compound  space group  case  method  remark  result
rock-salt MgO  -  Sc_Mg-Sc_Mg associate, charge +1, spin 1/2, about D2h symmetry, nucleus: O with 6 Mg at 2.09 to 2.10 Å, 4.71 Å from the atom with the most spin, mean of 2 alike  PBEsol on HSE06 geometries  -  ¹⁷O isotropic hyperfine coupling constant -3.60 MHz; uniaxial hyperfine constant b of the oxygen-17 nucleus (A∥ = a + 2b) -0.27 MHz; ¹⁷O nuclear quadrupole coupling e²Qq/h 0.29 MHz; spin density integrated over the atom's Voronoi cell 0.002 electrons
monoclinic ZrO2  -  Nb_Zr-La_Zr associate, charge -1, spin 1/2, about C1 symmetry, nucleus: O with 1 Nb at 2.15 Å and 3 Zr at 2.16 to 2.27 Å, 2.15 Å from the atom with the most spin  PBEsol on HSE06 geometries  -  ¹⁷O isotropic hyperfine coupling constant 1.72 MHz; uniaxial hyperfine constant b of the oxygen-17 nucleus (A∥ = a + 2b) -2.95 MHz; ¹⁷O nuclear quadrupole coupling e²Qq/h -1.01 MHz; spin density integrated over the atom's Voronoi cell 0.028 electrons
beta-Ga2O3  -  Hg_Ga, charge 0, spin 1/2, on the Ga site with 6 O at a mean 2.00 Å, about C1 symmetry, nucleus: O with 2 Ga at 1.82 Å and 1 Hg at 2.10 Å, 2.1 Å from the atom with the most spin  DD-PBE0 on HSE06 geometries  -  ¹⁷O isotropic hyperfine coupling constant -65.1 MHz; uniaxial hyperfine constant b of the oxygen-17 nucleus (A∥ = a + 2b) -22.4 MHz; ¹⁷O nuclear quadrupole coupling e²Qq/h 8.13 MHz; spin density integrated over the atom's Voronoi cell 0.132 electrons
corundum (Al2O3)  -  V_O-La_Al associate, charge +1, spin 1/2, about C1 symmetry, nucleus: O with 4 Al at 1.85 to 1.98 Å, 1.95 Å from the atom with the most spin  PBEsol on HSE06 geometries  -  ¹⁷O isotropic hyperfine coupling constant -49.8 MHz; uniaxial hyperfine constant b of the oxygen-17 nucleus (A∥ = a + 2b) -7.15 MHz; ¹⁷O nuclear quadrupole coupling e²Qq/h 2.45 MHz; spin density integrated over the atom's Voronoi cell 0.052 electrons
monoclinic HfO2  -  Zr_Hf-Ti_Hf associate, charge -2, spin 1, about C1 symmetry, nucleus: O with 1 Zr at 1.96 Å, 1 Hf at 2.05 Å and 1 Ti at 2.14 Å, 2.14 Å from the atom with the most spin  PBEsol on HSE06 geometries  -  ¹⁷O isotropic hyperfine coupling constant 3.82 MHz; uniaxial hyperfine constant b of the oxygen-17 nucleus (A∥ = a + 2b) 0.39 MHz; ¹⁷O nuclear quadrupole coupling e²Qq/h -0.80 MHz; spin density integrated over the atom's Voronoi cell 0.040 electrons
HfZrO4  Pc, #7  Ti_Hf-Sr_Hf associate, polar orthorhombic phase, Hf and Zr in alternate (001) planes, charge -1, spin 1/2, about C1 symmetry, nucleus: O with 1 O at 2.07 Å, 1 Hf at 2.08 Å, 1 Zr at 2.10 Å and 1 Sr at 2.33 Å, with the most spin  HSE06  this charge is never the stable one  ¹⁷O isotropic hyperfine coupling constant -56.5 MHz; uniaxial hyperfine constant b of the oxygen-17 nucleus (A∥ = a + 2b) -95.7 MHz; ¹⁷O nuclear quadrupole coupling e²Qq/h -9.89 MHz; electric field gradient asymmetry parameter 0.38; spin density integrated over the atom's Voronoi cell 0.592 electrons; l = 0 projected spin population in the atom's PAW sphere 0.011 electrons
α-quartz SiO2  -  Os_Si, charge -1, spin 3/2, about C2 symmetry, nucleus: O with 2 Si at 1.61 Å, 4.44 Å from the atom with the most spin, mean of 2 alike  HSE06  -  ¹⁷O isotropic hyperfine coupling constant -0.27 MHz; uniaxial hyperfine constant b of the oxygen-17 nucleus (A∥ = a + 2b) -0.15 MHz; ¹⁷O nuclear quadrupole coupling e²Qq/h -5.49 MHz; electric field gradient asymmetry parameter 0.21; spin density integrated over the atom's Voronoi cell 0.002 electrons; p-orbital spin population in the atom's PAW sphere 0.001 electrons
zircon-type HfSiO4  -  Y_Hf-F_O associate, charge +1, spin 1/2, about Cs symmetry, nucleus: O with 1 Si at 1.60 Å and 2 Hf at 2.14 to 2.30 Å, 2.66 Å from the atom with the most spin, mean of 2 alike  r2SCAN on HSE06 geometries  in a test radical the isotropic part was over 25% off the all-electron value  ¹⁷O isotropic hyperfine coupling constant -6.07 MHz; uniaxial hyperfine constant b of the oxygen-17 nucleus (A∥ = a + 2b) -10.6 MHz
A-type La2O3  -  Zr_La-Hf_La associate, charge +1, spin 1/2, about Cs symmetry, nucleus: O with 1 Zr at 2.07 Å and 3 La at 2.40 to 2.44 Å, 2.07 Å from the atom with the most spin, mean of 2 alike  r2SCAN on HSE06 geometries  this charge is never the stable one; in a test radical the isotropic part was over 25% off the all-electron value  ¹⁷O isotropic hyperfine coupling constant -5.30 MHz; uniaxial hyperfine constant b of the oxygen-17 nucleus (A∥ = a + 2b) -4.69 MHz
cubic Y2O3  Ia-3  Fe on Y's site, charge +1, spin 2, on the Y site with 6 O at a mean 2.28 Å, about Ci symmetry, nucleus: O with 1 Fe at 1.94 Å and 3 Y at 2.39 to 2.42 Å, 1.94 Å from the atom with the most spin, mean of 2 alike  DD-PBE0 on HSE06 geometries  -  ¹⁷O isotropic hyperfine coupling constant -4.55 MHz; uniaxial hyperfine constant b of the oxygen-17 nucleus (A∥ = a + 2b) 3.86 MHz; ¹⁷O nuclear quadrupole coupling e²Qq/h -5.83 MHz; spin density integrated over the atom's Voronoi cell -0.008 electrons